{"compound": "V2N", "space_group": "P-31m, no. 162", "system": "vacancy-mediated migration of yttrium, replacing vanadium, with a vanadium-site vacancy as its partner", "method": "optB86b-vdW on r2SCAN geometries", "remark": "the same calculation in r2SCAN missed its lab check", "activation energy of diffusion at a fixed vacancy concentration [eV]": 2.10}